Simulation summary

formula; symmetry; case; theory; shear modulus [GPa]; Young's modulus [GPa]
InRhCa₄; No. 2; no spin; r2SCAN; 9.7; 26.4
barium monoferrite (BaFe₂O₄); No. 36; -; r2SCAN; 32; 84